With r2SCAN+rVV10, we obtain for C₁₉H₁₉NS (P2₁) an electron density of states mass of 7.2 m_e, an effective density of conduction states at 300 K of 4.9e+20 per cm³, a distance to the next conduction band of 0.00 eV, a hole mass of 14 m_e, a hole density of states mass of 8.2 m_e and an effective density of valence states at 300 K of 5.8e+20 per cm³.